DFT results

one Mo atom on a free-standing trigonal-prismatic (1H) WSe<sub>2</sub> monolayer missing two adjacent Se atoms from its upper face, where it lands from below | r2SCAN+rVV10 (remark: this method missed its lab check) | height above the sheet's mid-plane -3.53 Å